{"formula": "HfVO4(010) surface", "sg": "P2/c, #13", "case": "slab thickness = 5.1 Å", "xc": "HSE06", "ionization potential [eV]": 6.98}
{"formula": "RaAg2SnS4", "sg": "I222", "case": "(010) surface, 7.2 Å film", "xc": "HSE12s", "ionization potential [eV]": 6.58}
{"formula": "ordered Mg0.5Cd0.5S0.5Se0.5(110) surface", "sg": "P4/mmm, #123", "case": "slab thickness = 10.9 Å", "xc": "HISS", "remark": "doubtful: this k-mesh is coarse for a metal", "ionization potential [eV]": 5.68}
{"formula": "ZrS2", "case": "vanadium dopant on a Zr site in a sheet, x_V = 25%", "xc": "HSE06", "ionization potential [eV]": 6.68}
{"formula": "RbVCl6(010) surface", "sg": "C2/m, #12", "case": "slab thickness = 6.9 Å", "xc": "HSE06", "ionization potential [eV]": 8.02}
{"formula": "Hf2TiSnS8", "sg": "C2/m, #12", "case": "sheet, 2 monolayers", "xc": "HISS", "ionization potential [eV]": 7.42}
{"formula": "K2NiO2(110) surface", "sg": "I4/mmm, #139", "case": "slab thickness = 11.1 Å", "xc": "r2SCAN", "ionization potential [eV]": 4.26}
{"formula": "K2CdGeO4(100) surface", "sg": "I-4, #82", "case": "slab thickness = 5.9 Å", "xc": "LDA", "ionization potential [eV]": 4.53}
{"formula": "beta-Ag2CdI4(101) surface", "sg": "I-42m, #121", "case": "slab thickness = 22.7 Å", "xc": "r2SCAN", "ionization potential [eV]": 6.30}
{"formula": "SnGe4C", "sg": "Cm", "case": "(010) surface, 7.6 Å film", "xc": "HSE06", "ionization potential [eV]": 4.76}
{"formula": "CsZnBr3(001) surface", "sg": "C2/m, #12", "case": "slab thickness = 11.6 Å", "xc": "HSE06", "ionization potential [eV]": 7.24}
{"formula": "Sr2OTe(110) surface", "sg": "Cmcm, #63", "case": "slab thickness = 16.2 Å", "xc": "MS-B86bl", "ionization potential [eV]": 4.22}
{"formula": "GeO2", "sg": "Pna21", "case": "(100) surface, 5.2 Å film", "xc": "HSEsol", "ionization potential [eV]": 9.46}
{"formula": "GaAl2P3(10-10) surface", "sg": "P31m, #157", "case": "slab thickness = 11.6 Å", "xc": "optB88-vdW", "ionization potential [eV]": 5.97}
{"formula": "Rb2PdI6(101) surface", "sg": "I4/m, #87", "case": "slab thickness = 6.3 Å", "xc": "LAK", "ionization potential [eV]": 5.83}
{"formula": "MgCd2Se3", "sg": "Imm2", "case": "(010) surface, 6.4 Å film", "xc": "HSEsol", "ionization potential [eV]": 6.50}
{"formula": "In3SeF7", "case": "sheet", "xc": "r2SCAN", "remark": "doubtful", "ionization potential [eV]": 7.85}
{"formula": "CsVSe2(001) surface", "sg": "C2/c, #15", "case": "slab thickness = 5.3 Å", "xc": "r2SCAN", "ionization potential [eV]": 4.51}
{"formula": "InGa5Te4S2", "sg": "Cm, #8", "case": "sheet, 2 monolayers", "xc": "BEEF-vdW", "remark": "doubtful", "ionization potential [eV]": 5.54}
{"formula": "In2PBi", "sg": "I-42d", "case": "(110) surface, 6.7 Å film", "xc": "HISS+SOC", "ionization potential [eV]": 4.86}
{"formula": "Li2SrGeS4", "sg": "I-42m", "case": "(100) surface, 16.3 Å film", "xc": "r2SCAN", "ionization potential [eV]": 6.73}
{"formula": "ordered In0.25Al0.75Sb(010) surface", "sg": "Cm, #8", "case": "slab thickness = 4.4 Å", "xc": "PBEsol", "ionization potential [eV]": 5.08}
{"formula": "BaS3(100) surface", "sg": "Aea2, #41", "case": "slab thickness = 3.4 Å", "xc": "HISS", "ionization potential [eV]": 5.02}
{"formula": "Rb2CaSn2Se4", "sg": "C2/m", "case": "(100) surface, 7.7 Å film", "xc": "PBEsol", "ionization potential [eV]": 4.53}
{"formula": "double perovskite Ca2FeReO6(010) surface", "case": "slab thickness = 5.5 Å", "xc": "LDA", "ionization potential [eV]": 4.74}
{"formula": "SiAs", "case": "sheet", "xc": "PBEsol", "ionization potential [eV]": 5.37}
{"formula": "SbSe2", "sg": "C2/m", "case": "sheet, 2 layers", "xc": "HSE12s", "remark": "doubtful", "ionization potential [eV]": 5.31}
{"formula": "Cs2NpBr6(111) surface", "sg": "Fm-3m, #225", "case": "slab thickness = 19.0 Å", "xc": "HISS", "ionization potential [eV]": 7.63}
{"formula": "CsMnInCl6(11-20) surface", "sg": "P312, #149", "case": "slab thickness = 9.8 Å", "xc": "vdW-DF2", "ionization potential [eV]": 6.17}
{"formula": "Ca2CdAsBi(110) surface", "sg": "Cmc2_1, #36", "case": "slab thickness = 8.6 Å", "xc": "HSE06", "ionization potential [eV]": 3.32}
{"formula": "Cs2Cd2SPo2(010) surface", "sg": "C2/m, #12", "case": "slab thickness = 7.1 Å", "xc": "BLYP", "ionization potential [eV]": 3.75}
{"formula": "LiLuS2(101) surface", "sg": "I4_1/amd, #141", "case": "slab thickness = 9.5 Å", "xc": "r2SCAN", "ionization potential [eV]": 6.08}